DFT results

Compound  Space group  Theory  Result
ScMn6GaGe5  P-6m2  r2SCAN  K0 131 GPa
Br5Cs6I  C2/m  r²SCAN+rVV10  electric field gradient (EFG) Vzz at iodine nuclei -0.53 ×10²¹ V/m²; iodine electric field gradient (EFG) asymmetry parameter 0.02; I quadrupolar coupling constant CQ (absolute value) 8.81 MHz; frequency of the uppermost I NQR line 2.64 MHz
K3InPa2Te6  C2/m  r²SCAN+rVV10  net magnetic moment μ 0.0 μ_B/atom
FeGa2S2Se2  C2  r2SCAN  modulus of rigidity 25.8 GPa; modulus of elasticity 64.9 GPa; Poisson's ratio σ 0.26; density 4.34 g/cc; B 44.7 GPa; universal elastic anisotropy index 1.0
AgGa4Mg  F-43m  r2SCAN  4d-projected electron count per Ag site in the occupied bands 9.8; Ag 4d-band center vs. EF (occupied states) -4.92 eV; 4s-projected electron count per Ga site in the occupied bands 1.2; Ga 4s-band center vs. EF (occupied states) -5.95 eV; 4p-projected electron count per Ga site in the occupied bands 2.3; Ga 4p-band center vs. EF (occupied states) -4.25 eV
Cl2IMnRb  P21/m  HSE06  calculated Eg (direct) 5.14 eV; calculated band gap with SOC 4.93 eV
CsKSnZn  P21/m  r2SCAN  electric field gradient (EFG) Vzz at cesium nuclei -4.80 ×10²¹ V/m²; cesium electric field gradient (EFG) asymmetry parameter 0.51; Cs quadrupolar coupling constant CQ (absolute value) 0.398 MHz; frequency of the uppermost Cs NQR line 0.083 MHz; electric field gradient (EFG) Vzz at potassium nuclei 0.68 ×10²¹ V/m²; potassium electric field gradient (EFG) asymmetry parameter 0.05
LaNi2Sn  Pmma  r2SCAN  Drude plasma energy ħΩ_p 3.56 eV; root-mean-square Fermi velocity 3.54 ×10⁵ m/s; interconnect figure of merit ρλ 14.7 ×10⁻¹⁶ Ω m²; smallest principal plasma frequency 3.06 eV; Drude plasma energy (maximum over directions) 4.17 eV; electrical resistivity times electron mean free path (ρ·λ) for transport along the best axis 10.6 ×10⁻¹⁶ Ω m²
Cu2Ni3Ti2  C2/m  r2SCAN  calculated band gap 0.0 eV
BiLa3Ni  Pnma  r²SCAN+rVV10  DOS at EF 0.30 per eV per atom
La3NTe3  P21/c  r²SCAN+rVV10  average Bader charge of La 1.79 e; average Bader charge of N -1.69 e; average Bader charge of Te -1.22 e
AsZn  Cm  r2SCAN  optical reflectivity R at 450 nm 44 %; optical reflectivity R at 550 nm 45 %; optical reflectivity R at 633 nm 41 %; optical reflectivity R at 650 nm 41 %
AuNiPt4  P4/mmm  r2SCAN  elastic tensor component C11 381 GPa; elastic tensor component C12 149 GPa; elastic tensor component C13 194 GPa; elastic tensor component C33 287 GPa; elastic tensor component C44 63.2 GPa; elastic tensor component C66 53.7 GPa
Rh7Bi  Fm-3m  r2SCAN  DOS(EF) (with SOC) 1.07 per eV per atom
BaNbO6SrY  P-1  r2SCAN  electron effective mass m* 0.95 m_e
BiSb2Y3  Immm  r²SCAN+rVV10  Y-4d N(EF) per eV per Y atom 0.14; Bi-6s N(EF) per eV per Bi atom 0.00; Bi-6p N(EF) per eV per Bi atom 0.094; Sb-5s N(EF) per eV per Sb atom 0.00; Sb-5p N(EF) per eV per Sb atom 0.079
B2NdOs2  Fddd  r2SCAN  minimum Os–B interatomic distance 2.09 Å; minimum Nd–B interatomic distance 2.87 Å
Cs2RbFe(CN)6  P21/c  r2SCAN  electron effective mass me* at 7° from a 24 m_e; electron effective mass at 7° from the normal to the ab plane 33 m_e; b-axis electron effective mass 41 m_e
CsRb2H3  P-3m1  r²SCAN+rVV10 shifted to the HSE06 gap  static refractive index n(0) 1.65; high-frequency dielectric constant 2.72; n(589 nm) 1.70; optical birefringence (λ → ∞) 0.002; birefringence Δn at 589 nm 0.002; Abbe value 16
O4SnZr  C2/c  r²SCAN shifted to the HSE06 gap  static refractive index n(0) 2.08; high-frequency dielectric constant 4.31; n(589 nm) 2.12; optical birefringence (λ → ∞) 0.082; birefringence Δn at 589 nm 0.088; Abbe value 38
AsP  R-3m  r²SCAN+rVV10  cell volume per atom 20 Å³ per atom
PuRb2S3  C2/m  r²SCAN+rVV10  effective DOS Nv (T = 300 K) 3.6e+20 cm⁻³; separation of the two highest valence bands in the VBM spin channel 0.00 eV; energy distance to the opposite-spin VBM 0.51 eV
AlCoGa  Pnma  r2SCAN  minimum Co–Al interatomic distance 2.39 Å; minimum Co–Ga interatomic distance 2.39 Å
Sr2IrInN  P4/mmm  r2SCAN  Drude plasma energy ħΩ_p 4.98 eV; root-mean-square Fermi velocity 6.06 ×10⁵ m/s; interconnect figure of merit ρλ 13.1 ×10⁻¹⁶ Ω m²; smallest principal plasma frequency 4.67 eV; Drude plasma energy (maximum over directions) 5.56 eV; electrical resistivity times electron mean free path (ρ·λ) for transport along the best axis 10.4 ×10⁻¹⁶ Ω m²